Computed values

compound  case  theory  remark  IAO atomic charge of oxygen in the electronic ground state [e]
amorphous Al2O3 on amorphous InGaZnO4  O atom (bonded to 1 H at 0.99 Å, 2 Zn at 2.03 to 2.06 Å and 1 In at 2.23 Å; bonded to the added H; 3.0 Å into the amorphous InGaZnO4 from the interface) at interstitial H (charge +1; 2.2 Å into the amorphous InGaZnO4 from the interface) in a stack  HSE06 hybrid DFT  one small model of the interface; includes a wider rearrangement of the stack  -0.96
amorphous Al2O3 on β-Ga2O3(-201)  O atom (bonded to 3 Al at 1.74 to 1.90 Å; 2.6 Å from the defect's centre; 4.7 Å into the amorphous Al2O3 from the interface) at an O vacancy (charge +2; 5.4 Å into the amorphous Al2O3 from the interface) in a stack  HSE06 hybrid DFT  one small model of the interface; the glass has partly ordered; includes a wider rearrangement of the stack; atoms move off their sites  -0.91
HfO2/SiO2/Si(001) stack with La doping in the dielectric  O atom (bonded to 2 Hf at 1.91 to 1.97 Å with an angle of 144°; 2.3 Å into the amorphous HfO2 from the SiO2/HfO2 interface nearest the channel's upper face) in a stack  HSE06 hybrid DFT  one small model of the interface  -0.73
SiO2 on Si(001) under 1.5% biaxial tension  O atom (bonded to 2 Si at 1.63 to 1.65 Å with an angle of 132°; 3.1 Å from the defect's centre; 1.4 Å into the amorphous SiO2 from the interface) at a Si dangling bond (backed by three Si, a centre of the Pb family) (charge 0; spin moment 1 μB; 0.9 Å into the Si from the interface) in a stack  HSE06 hybrid DFT  one small model of the interface  -0.91
HfO2 on the Ga-terminated GaAs(001) surface  O atom (bonded to 3 Hf at 2.02 to 2.52 Å; 1.5 Å into the amorphous HfO2 from the interface) in a stack  HSE06 hybrid DFT  one small model of the interface  -0.81
Al2O3 on the As-terminated GaAs(001) surface  O atom (bonded to 3 Al at 1.71 to 1.91 Å; 1.9 Å into the amorphous Al2O3 from the interface) in a stack  HSE06 hybrid DFT  one small model of the interface  -0.90
o-Hf0.5Zr0.5O2(100) on a-SiO2  O atom (bonded to 1 Si at 1.63 Å, 1 Hf at 2.17 Å and 1 Zr at 2.18 Å; 0.1 Å into the amorphous SiO2 from the interface) in a stack  HSE06 hybrid DFT  one small model of the interface; the alloy is an ordered stand-in  -0.86
amorphous InGaZn4O7 capped with amorphous Al2O3  O atom (bonded to 1 H at 0.97 Å and 2 Al at 1.83 to 1.91 Å; bonded to the added H; 2.6 Å into the amorphous Al2O3 from the interface) at an O vacancy with added 2 H (charge +2; 1.2 Å into the amorphous Al2O3 from the interface) in a stack  HSE06 hybrid DFT  one small model of the interface; includes a wider rearrangement of the stack  -0.78